{"compound": "amorphous InGaZnO4 of low density (5.53 g/cm³)", "system": "Ga atom (bonded to 4 O at 1.84 to 1.86 Å), defect-free, quenched sample 4", "method": "r2SCAN", "remark": "such values missed their lab check; a learned potential made the glass", "C_Q(⁷¹Ga) [MHz]": 7.8, "asymmetry parameter of the nuclear quadrupole interaction": 0.67}
{"compound": "non-crystalline In–Ga–Zn oxide with [In]:[Ga]:[Zn] = 1:3:2", "system": "Ga atom (bonded to 4 O; 3.85 Å from the defect) at an O vacancy (charge 0; the missing O was bonded to 2 Ga and 1 Zn; nearest metals Ga at 1.5 Å, Ga at 1.8 Å, Zn at 2.7 Å, Ga at 3.4 Å and Zn at 3.5 Å)", "method": "r2SCAN", "remark": "such values missed their lab check; a learned potential made the glass", "C_Q(⁷¹Ga) [MHz]": -17.6, "asymmetry parameter of the nuclear quadrupole interaction": 0.51}
{"compound": "amorphous GaZnO_x (Ga/Zn = 5/1)", "system": "Ga atom (bonded to 4 O at 1.80 to 1.89 Å), defect-free, melt-quenched sample 1", "method": "r2SCAN", "remark": "such values missed their lab check; a learned potential made the glass", "C_Q(⁷¹Ga) [MHz]": 9.3, "asymmetry parameter of the nuclear quadrupole interaction": 0.25}
{"compound": "amorphous Ga2O3", "system": "Ga atom (bonded to 5 O; to 4 O without the defect; 2.57 Å from the defect) at interstitial H (charge -1; as H on metal; nearest metals Ga at 1.6 Å, Ga at 2.5 Å, Ga at 2.6 Å, Ga at 2.8 Å and Ga at 3.7 Å)", "method": "LAK on r²SCAN geometries", "remark": "such values missed their lab check; a learned potential made the glass; usually not the lowest form at this charge; includes a lasting rearrangement of the glass", "C_Q(⁷¹Ga) [MHz]": 13.0}